{"compound": "the aqueous cleavage of the Si-O bond of SiF3-OSi(NH2)3 (a cluster model of silicon oxynitride) by water (helped by H3PO4)", "system": "3 further explicit waters, etchant at 1 mol/L, associative path", "method": "ωB97M-V/SMD//B3LYP-D4", "remark": "this method missed its lab check; no saddle was found, so a constrained structure stands in for it", "ΔE‡_el (separated reactants → TS1, Si-O bond formation) [kJ mol⁻¹]": -62.1}
{"compound": "H3PO4-assisted water attack on Si(SiH3)3–Br (molecular model of halogen-etched silicon) with Si–Br bond rupture in aqueous solution", "system": "associative pathway, 3 additional explicit waters, etchant concentration 1 mol/L", "method": "ωB97M-V/SMD//B3LYP-D4", "remark": "this method missed its lab check; no saddle was found, so a constrained structure stands in for it", "ΔE‡_el (separated reactants → TS1, Si-O bond formation) [kJ mol⁻¹]": -21.2}
{"compound": "the aqueous cleavage of the Ge-O bond of Ge(GeH3)3-OH (a cluster model of germanium) by H3PO4", "system": "3 further explicit waters, etchant at 1 mol/L, associative path", "method": "ωB97M-V/SMD//B3LYP-D4", "remark": "this method missed its lab check; no saddle was found, so a constrained structure stands in for it", "ΔE‡_el (separated reactants → TS1, Ge-O bond formation) [kJ mol⁻¹]": -15.4}
{"compound": "the aqueous cleavage of the Ge-Ge bond of GeH2(GeH3)-GeH3 (a cluster model of germanium) by OH⁻ with N(CH3)4⁺", "system": "3 further explicit waters, etchant at 1 mol/L, its parts already together, direct path with no adduct", "method": "ωB97M-V/SMD//B3LYP-D4", "remark": "this method missed its lab check; no saddle was found, so a constrained structure stands in for it", "electronic energy of the first transition state relative to the separated reactants (Ge-O forms, Ge-Ge breaks and H transfer) [kJ/mol]": 27.7}
{"compound": "the aqueous cleavage of the Si-O bond of Si(NH2)(OH)2-OSiH3 (a cluster model of silicon oxynitride) by H3PO4", "system": "3 further explicit waters, etchant at 1 mol/L, associative path", "method": "ωB97M-V/SMD//B3LYP-D4", "remark": "this method missed its lab check; no saddle was found, so a constrained structure stands in for it", "ΔE‡_el (separated reactants → TS1, Si-O bond formation) [kJ mol⁻¹]": -69.7}
{"compound": "Ga–As bond oxidation in Ga(OH)2(H2O)-AsH2 (GaAs cluster model) by aqueous H2O2", "system": "2 more waters included explicitly, 1 mol dm⁻³ etchant, oxidation proceeds stepwise", "method": "ωB97M-V/SMD//B3LYP-D4", "remark": "this method missed its lab check; probably too high, as this functional overestimates saddles with a long O-O bond; includes the metal's uptake of water; the metal may hold too few waters", "electronic energy of the first transition state relative to the separated reactants (As-O forms, O-O breaks and 2 H transfers) [kJ/mol]": 57.1}
{"compound": "aqueous wet-etch step in which water breaks the Ge-H bond of the germanium model cluster Ge(GeH3)2F-H", "system": "3 additional explicit water molecules, pure water, associative mechanism", "method": "ωB97M-V/SMD//B3LYP-D4", "remark": "this method missed its lab check; no saddle was found, so a constrained structure stands in for it", "ΔE‡_el (separated reactants → TS1, Ge-O bond formation) [kJ mol⁻¹]": -20.3}
{"compound": "the aqueous cleavage of the Ge-H bond of GeH(GeH3)2-H (a cluster model of germanium) by OH⁻", "system": "1 further explicit water, etchant at 1 mol/L, direct path with no adduct", "method": "ωB97M-V/SMD//B3LYP-D4", "remark": "this method missed its lab check; no saddle was found, so a constrained structure stands in for it; with so few waters the separated reactants lie too high, so the etchant seems too reactive", "electronic energy of the first transition state relative to the separated reactants (Ge-O forms and Ge-H breaks) [kJ/mol]": 61.7}
{"compound": "aqueous cleavage of the Si-O bond of SiH-O at a corner of the cage Si4O6, whose other corners bear H (a cluster model of hydrogen silsesquioxane) by HF2⁻", "system": "associative pathway, 3 additional explicit waters, etchant concentration 1 mol/L", "method": "ωB97M-V/SMD//B3LYP-D4", "remark": "this method missed its lab check; no saddle was found, so a constrained structure stands in for it", "ΔE‡_el (separated reactants → TS1, Si-F bond formation) [kJ mol⁻¹]": -25.0}
{"compound": "aqueous Ge-H hydrolysis of the SiGe model cluster GeH(SiH3)F-H by H2O", "system": "3 additional explicit water molecules, pure water, associative mechanism", "method": "ωB97M-V/SMD//B3LYP-D4", "remark": "this method missed its lab check; no saddle was found, so a constrained structure stands in for it", "ΔE‡_el (separated reactants → TS1, Ge-O bond formation) [kJ mol⁻¹]": -16.4}
{"compound": "wet chemical oxidation of the Ge-Si bond in SiGe (cluster model GeF3-SiH3) by HO2⁻ in water", "system": "3 more waters included explicitly, 1 mol dm⁻³ etchant, oxidation proceeds stepwise", "method": "ωB97M-V/SMD//B3LYP-D4", "remark": "this method missed its lab check; no saddle was found, so a constrained structure stands in for it", "electronic energy of the first transition state relative to the separated reactants (Si-O forms and Ge-Si breaks) [kJ/mol]": -36.2}
{"compound": "breaking of the Ge-Sn bond in a cluster model of GeSn, GeH2(OH)-SnH3, on reaction with HF2⁻ in the aqueous phase", "system": "1 M etchant, +3 explicit H2O, direct reaction, no adduct formed", "method": "ωB97M-V/SMD//B3LYP-D4", "remark": "this method missed its lab check; no saddle was found, so a constrained structure stands in for it", "electronic energy of the first transition state relative to the separated reactants (Ge-F forms and Ge-Sn breaks) [kJ/mol]": 50.3}
{"compound": "NH3-assisted water attack on Si(SiH3)3–Cl (molecular model of halogen-etched silicon) with Si–Cl bond rupture in aqueous solution", "system": "associative pathway, 3 additional explicit waters, etchant concentration 1 mol/L", "method": "ωB97M-V/SMD//B3LYP-D4", "remark": "this method missed its lab check; no saddle was found, so a constrained structure stands in for it", "ΔE‡_el (separated reactants → TS1, Si-O bond formation) [kJ mol⁻¹]": -30.4}
{"compound": "aqueous cleavage of the Si-O bond of SiH2(SiH3)-OH (a cluster model of silicon) by F⁻", "system": "associative pathway, 3 additional explicit waters, etchant concentration 1 mol/L", "method": "ωB97M-V/SMD//B3LYP-D4", "remark": "this method missed its lab check; no saddle was found, so a constrained structure stands in for it", "ΔE‡_el (separated reactants → TS1, Si-F bond formation) [kJ mol⁻¹]": -17.3, "ΔE(TS2, Si–O cleavage + H transfer) vs. separated reactants [kJ mol⁻¹]": 31.7}
{"compound": "cleavage of the silicon–bromine bond by aqueous F⁻ on a halogen-etched silicon surface modeled as a Si(SiH3)3–Br cluster", "system": "associative pathway, 3 additional explicit waters, etchant concentration 1 mol/L", "method": "ωB97M-V/SMD//B3LYP-D4", "remark": "this method missed its lab check; no saddle was found, so a constrained structure stands in for it", "ΔE‡_el (separated reactants → TS1, Si-F bond formation) [kJ mol⁻¹]": -26.6, "ΔE(TS2, Si–Br cleavage) relative to separated reactants [kJ mol⁻¹]": -59.6}
{"compound": "aqueous reaction of HF with NbO(OH)2-NHNbO(OH)2 (a model cluster for the oxidised surface of niobium nitride) that breaks the Nb–N bond", "system": "plus 3 explicit H2O, etchant conc. 1 M, route beginning with attachment of the incoming group to the metal", "method": "ωB97M-V/SMD//B3LYP-D4", "remark": "this method missed its lab check; the vibrations don't confirm a saddle; includes the metal's uptake of water; the metal may hold too few waters; forms with a further bridge, which can be much lower, were left out", "electronic energy of TS1 (Nb–F bond formation and H transfer) relative to the separated reactants [kJ mol⁻¹]": -118.2}
{"compound": "aqueous cleavage of the Si-O bond of SiF2-O in the ring SiF2O(SiH2O) (a cluster model of strained SiO2) by F⁻", "system": "associative pathway, 3 additional explicit waters, etchant concentration 1 mol/L", "method": "ωB97M-V/SMD//B3LYP-D4", "remark": "this method missed its lab check; no saddle was found, so a constrained structure stands in for it", "ΔE‡_el (separated reactants → TS1, Si-F bond formation) [kJ mol⁻¹]": -24.0}
{"compound": "reaction in which HF2⁻ cleaves the B–O bond of the borosilicate glass model fragment BF2-OSi(OH)3 in an aqueous medium", "system": "associative pathway, 3 additional explicit waters, etchant concentration 1 mol/L", "method": "ωB97M-V/SMD//B3LYP-D4", "remark": "this method missed its lab check; no saddle was found, so a constrained structure stands in for it", "electronic energy of TS1 (B–F bond formation and H transfer) relative to the separated reactants [kJ mol⁻¹]": -55.4, "electronic energy at the second saddle point (breaking B···O bond, 2 transfers of H) with the separated reactants taken as zero [kJ mol⁻¹]": -20.2}
{"compound": "wet-etch step in which HCl in water breaks the Ga-P bond of the GaP cluster model Ga(OH)2(H2O)-PH2", "system": "3 extra explicit H2O, [preassociated etchant] = 1 M, via initial coordination of the entering group to the metal", "method": "ωB97M-V/SMD//B3LYP-D4", "remark": "this method missed its lab check; the vibrations don't confirm a saddle; includes the metal's uptake of water; the metal may hold too few waters", "ΔE‡_el (separated reactants → TS1, Ga-Cl bond formation) [kJ mol⁻¹]": -79.0}
{"compound": "aqueous cleavage of the Ge-Ge bond of GeH3-GeH3 (a cluster model of germanium) by F⁻", "system": "1 M etchant, +3 explicit H2O, direct reaction, no adduct formed", "method": "ωB97M-V/SMD//B3LYP-D4", "remark": "this method missed its lab check; no saddle was found, so a constrained structure stands in for it", "electronic energy of the first transition state relative to the separated reactants (Ge-F forms and Ge-Ge breaks) [kJ/mol]": 85.5, "E_elec of the Ge–O bond-forming transition state TS2 relative to the sum of the isolated reactant energies [kJ mol⁻¹]": 83.8}
{"compound": "aqueous GeF3-OSiH3 + HF reaction (Ge–O cleavage, SiGe oxide cluster model)", "system": "associative pathway, 3 additional explicit waters, etchant concentration 1 mol/L", "method": "ωB97M-V/SMD//B3LYP-D4", "remark": "this method missed its lab check; no saddle was found, so a constrained structure stands in for it", "ΔE‡_el (separated reactants → TS1, Ge-O bond formation) [kJ mol⁻¹]": -19.9}
{"compound": "breaking of the Si-Ge bond in a cluster model of SiGe, SiH2(GeH3)-GeH3, on reaction with NH2O⁻ in the aqueous phase", "system": "associative pathway, 3 additional explicit waters, etchant concentration 1 mol/L", "method": "ωB97M-V/SMD//B3LYP-D4", "remark": "this method missed its lab check; no saddle was found, so a constrained structure stands in for it", "ΔE‡_el (separated reactants → TS1, Si-O bond formation) [kJ mol⁻¹]": -22.1}
{"compound": "the aqueous cleavage of the Si-Ge bond of SiH2(OH)-GeH3 (a cluster model of SiGe) by F⁻", "system": "3 further explicit waters, etchant at 1 mol/L, associative path", "method": "ωB97M-V/SMD//B3LYP-D4", "remark": "this method missed its lab check; no saddle was found, so a constrained structure stands in for it", "ΔE‡_el (separated reactants → TS1, Si-F bond formation) [kJ mol⁻¹]": -17.2}
{"compound": "acid hydrolysis of the Si–Br bond in SiH3-Br by aqueous H3O⁺", "system": "associative pathway, 3 additional explicit waters, etchant concentration 1 mol/L", "method": "ωB97M-V/SMD//B3LYP-D4", "remark": "this method missed its lab check; no saddle was found, so a constrained structure stands in for it; probably too high, as the hydronium must stay beside the bond", "ΔE‡_el (separated reactants → TS1, Si-O bond formation) [kJ mol⁻¹]": 4.5}